{"formula": "Cs4Bi2O5", "sg": "Cm", "xc": "HSE06 hybrid DFT", "remark": "doubtful", "hole effective mass mh* harmonically averaged over directions [m₀]": 3.267}
{"formula": "ordered Cd0.75Hg0.25Se0.5S0.5", "sg": "No. 38", "xc": "DFT (PBEsol)", "remark": "doubtful: the gap is so narrow that the bands may be inverted", "hole effective mass mh* harmonically averaged over directions [m₀]": 0.077}
{"formula": "Te2As2S", "sg": "No. 166", "case": "freestanding sheet, 3-layer", "xc": "r²SCAN+rVV10", "hole effective mass mh* harmonically averaged over directions [m₀]": 0.896}
{"formula": "NaGeBiTe3", "sg": "No. 156", "xc": "DFT (PBEsol)", "hole effective mass mh* harmonically averaged over directions [m₀]": 0.413, "G_Hill [GPa]": 20.69, "VRH-averaged elastic modulus E [GPa]": 51.83, "C11 [GPa]": 71.08, "C12 [GPa]": 18.26}
{"formula": "half-Heusler ZrNiGe", "xc": "DFT (PBEsol)", "hole effective mass mh* harmonically averaged over directions [m₀]": 0.597, "G_Hill [GPa]": 86.53, "VRH-averaged elastic modulus E [GPa]": 218.2, "C11 [GPa]": 269.4, "C12 [GPa]": 93.47}
{"formula": "Mg2Zn4GeO8", "sg": "No. 139", "xc": "DFT-LDA", "hole effective mass mh* harmonically averaged over directions [m₀]": 0.815}
{"formula": "hexagonal YGaO3", "sg": "P63cm", "xc": "DFT (PBEsol)", "remark": "doubtful", "hole effective mass mh* harmonically averaged over directions [m₀]": 3.047}
{"formula": "ordered Sn0.5Ge0.5S0.75Se1.25", "sg": "No. 6", "case": "freestanding sheet, 1-layer slab", "xc": "rVV10", "remark": "doubtful: the gap is so narrow that the bands may be inverted", "hole effective mass mh* harmonically averaged over directions [m₀]": 0.352}
{"formula": "strontium metavanadate (SrV2O6)", "sg": "No. 12", "xc": "r2SCAN meta-GGA", "hole effective mass mh* harmonically averaged over directions [m₀]": 1.627}
{"formula": "BaSr4O5", "sg": "C2/m", "xc": "DFT-LDA", "hole effective mass mh* harmonically averaged over directions [m₀]": 1.515}
{"formula": "ordered Na0.25Li0.75AuBr2", "sg": "No. 166", "xc": "HSE06 hybrid DFT", "hole effective mass mh* harmonically averaged over directions [m₀]": 1.361}
{"formula": "Tl2HgSe2", "sg": "No. 55", "xc": "DFT (PBEsol)", "hole effective mass mh* harmonically averaged over directions [m₀]": 0.984, "G_Hill [GPa]": 6.76, "VRH-averaged elastic modulus E [GPa]": 18.12, "polycrystalline Poisson's ratio ν (Hill average)": 0.341, "longitudinal sound velocity vl (polycrystalline) [km s⁻¹]": 1.787}
{"formula": "Al2S2Se", "sg": "No. 12", "xc": "TASK", "hole effective mass mh* harmonically averaged over directions [m₀]": 0.679}
{"formula": "Al2GeO5", "sg": "Cmcm", "xc": "vdW-DF3-opt2", "hole effective mass mh* harmonically averaged over directions [m₀]": 2.212}
{"formula": "Zr3Pd4P2As2", "sg": "No. 121", "xc": "DFT (PBEsol)", "hole effective mass mh* harmonically averaged over directions [m₀]": 0.356}
{"formula": "RhSeI", "sg": "No. 11", "xc": "SG4", "remark": "doubtful", "hole effective mass mh* harmonically averaged over directions [m₀]": 0.500}
{"formula": "ordered Ba0.75Sr0.25Se0.75Te0.25", "sg": "No. 47", "xc": "r2SCAN meta-GGA", "hole effective mass mh* harmonically averaged over directions [m₀]": 0.501, "G_Hill [GPa]": 22.51, "VRH-averaged elastic modulus E [GPa]": 56.25, "Ba4Se3Te–Sr4Se3Te mixing energy (Pmmm endmembers as reference) [meV atom⁻¹]": 13.42, "polycrystalline Poisson's ratio ν (Hill average)": 0.250, "longitudinal sound velocity vl (polycrystalline) [km s⁻¹]": 3.735}
{"formula": "zirconium disulfide (ZrS2)", "sg": "No. 166", "case": "freestanding sheet, 3-layer", "xc": "DFT-LDA", "hole effective mass mh* harmonically averaged over directions [m₀]": 0.242}
{"formula": "ordered BaSi0.25Ge0.75N2", "sg": "No. 81", "xc": "PBEsol+D3(BJ)", "hole effective mass mh* harmonically averaged over directions [m₀]": 1.382}
{"formula": "ordered Cs0.5Rb0.5BrF6", "sg": "No. 166", "xc": "r2SCAN meta-GGA", "remark": "doubtful", "hole effective mass mh* harmonically averaged over directions [m₀]": 8.710}
{"formula": "Ba2SrV2O8", "sg": "No. 166", "xc": "MS0", "hole effective mass mh* harmonically averaged over directions [m₀]": 2.640}
{"formula": "Pb3Ti2SnO9", "sg": "No. 8", "xc": "DFT (PBEsol)", "hole effective mass mh* harmonically averaged over directions [m₀]": 0.610}
{"formula": "KZrO3", "sg": "No. 12", "xc": "r2SCAN meta-GGA", "remark": "doubtful: two programs disagree under PBEsol", "hole effective mass mh* harmonically averaged over directions [m₀]": 3.077}
{"formula": "ordered K0.25Rb0.75Cl2F", "sg": "No. 139", "xc": "DFT (PBEsol)", "remark": "doubtful", "hole effective mass mh* harmonically averaged over directions [m₀]": 2.221}